Computed values

Calculations on the (103) face of titanium trialuminide (I4/mmm, #139) (outer planes as cut: Al/Al/Al/Ti at depths of 0.0/0.6/1.1/1.7 Å, axes: 3.8 × 3.8 × 8.6 Å) with optB88-vdW//rev-vdW-DF2 (remark: not checked against measurements) yield a surface energy (at mid-range chemical potentials) of 1.51 J/m². Calculations on Ti(CH₃)Cl₃ adsorbed on C49 TiSi₂(021) with Si termination (a < c < b setting) with r²SCAN+rVV10//rev-vdW-DF2 (remark: the same calculation in rev-vdW-DF2 missed its lab check on binding energies) yield a harmonic free energy of adsorption at 10 Pa (200 °C) of 0.75 eV, a harmonic free energy of adsorption at 10 Pa (300 °C) of 0.99 eV and a harmonic free energy of adsorption at 10 Pa (400 °C) of 1.22 eV. Calculations on the gas-phase dissociation GeMeF2 → GeMeF + F with PBE0-D3(BJ)//ωB97X-D3(BJ) (remark: not checked against measurements) yield a bond dissociation energy at 0 K of 3.85 eV. With DFT-LDA, we obtain for Ge-doped tetragonal ZrO₂ (P42/nmc) with 6.25% of the cation sites substituted (clamped to the polar phase's (001) plane at 0% biaxial strain, in its own lowest orientation, one quasi-random Zr30Ge2O64 cell) (remark: not checked against measurements) a shortest edge of the pseudocubic cell of 4.998 Å, a middle edge of the pseudocubic cell of 5.014 Å and a longest edge of the pseudocubic cell of 5.228 Å. With r²SCAN on HSE06 geometries, we obtain for F at an interstitial site complexed with a substitutional Au atom in c-silicon (charge 0, spin 1, about Cs symmetry, nucleus: Si with 3 Si at 2.33 to 2.34 Å and 1 Au at 2.43 Å, with the most spin, mean of 3 alike) (remark: the ground state is unsure) a net spin on the atom (in its Voronoi cell) of 0.277 electrons. With PBE0-D3(BJ)//ωB97X-D3(BJ), we obtain for the gas-phase EI fragmentation InCl₃ + e⁻ → [InCl₂]⁺ + Cl + 2e⁻ (remark: not checked against measurements) a thermochemical threshold energy at 0 K of 11.73 eV. With harmonic transition-state theory on optB88-vdW//rev-vdW-DF2, we obtain for the dissociation of adsorbed PH₃ into adsorbed PH₂ and H on the Al/Ir-terminated IrAl(110) surface (remark: the same calculation in rev-vdW-DF2 missed its lab check on barriers) a log10 of the forward rate constant in s⁻¹ (200 °C) of 8.2, a log10 of the forward rate constant in s⁻¹ (300 °C) of 8.8, a log10 of the forward rate constant in s⁻¹ (400 °C) of 9.3, a log10 of the backward rate constant in s⁻¹ (300 °C, per site at unit coverages) of 2.7 and a log10 of the reaction probability per collision from the gas (300 °C) of 0.0. Calculations on t-Hf₀.₅Zr₀.₅O₂:Mg (P42/nmc) with 3.12% Mg on the cation sublattice and 1.56% charge-compensating V_O on the O sublattice (stress-free, one quasi-random Zr16Hf15MgO63 cell) with DFT (PBEsol) (remark: the same calculation in r2SCAN+rVV10 missed its lab check) yield an energy relative to the polar Pca21 phase of 35.4 meV per formula unit. With DFT (PBEsol), we obtain for HfO₂ in the polar orthorhombic Pca2_1 structure with Y replacing 6.25% and Sc replacing 6.25% of the cations, charge-balanced by vacancies on 3.12% of the O sites (stress-free, one quasi-random Hf28Y2Sc2O62 cell) (remark: not checked against measurements) a mean optical permittivity of 5.02. With PBEsol + Landauer transport, we obtain for Ti substituting for Mo at the (112)[1-10] symmetric tilt grain boundary in C11b MoSi2 (1.22 solute atoms per nm²) (remark: the same calculation in r2SCAN missed its lab check on pure metals' clean boundaries; may not be converged; sensitive to the cell, as the crystal has few channels) a specific resistance added to the clean boundary's of 14.5 fΩ m², a specific resistance of 28.2 fΩ m², a mean electron reflection probability of 80.3 % and a Landauer conductance per area of 0.02848 ×10¹⁵ S/m². Calculations on an In atom (bonded to 5 O; 2.77 Å from the defect) at interstitial H (charge +1; as a hydroxyl; nearest metals Zn at 2.6 Å, In at 2.6 Å, In at 2.8 Å, Zn at 2.8 Å and Ga at 3.0 Å) in In-Ga-Zn oxide (amorphous, 1:1:2 metal atomic ratio) with LAK on r²SCAN geometries (remark: such values missed their lab check, which had only other elements; a learned potential made the glass) yield a quadrupole coupling C_Q of ¹¹⁵In of 136 MHz. With ωB97M-V//r²SCAN+rVV10, we obtain for ZnMe2 adsorbed on amorphous SiO2 with 4.1 OH per nm² (coverage 0.69 per nm², intact) (remark: the same calculation in r2SCAN+rVV10 missed its lab check; one small patch, and a learned potential made the glass; the surface is metastable, as it has a lower form) an adsorption energy (negative if bound) of -0.65 eV.